When Hf5Mg [P4/mmm] is calculated with MS2, the DOS within ~0.2 eV of E_F is 1.039 states/eV per atom.
When Y2HfO3 [I4/mmm] (on the lattice of Y2HfN3) is calculated with HSE06 hybrid DFT, the DOS within ~0.2 eV of E_F is 0.241 states/eV per atom.